Simulation summary

Compound, Symmetry, System, Theory, Result
TiRu8Ge3Si4, Pm-3m, -, revTPSS, V/N 13 Å^3/atom
actinium cobalt silicide (AcCo2Si2), P4/nmm, (103) surface plane, r2SCAN meta-GGA, work function Φ 3.7 eV
Tl2Ho5In(AsO4)8, Pmm2, -, r2SCAN+rVV10, calculated density 6.70 g/cm^3; energy relative to competing phases 22 meV atom⁻¹
Zr9C6As4, R-3m, -, r2SCAN meta-GGA, K0 176 GPa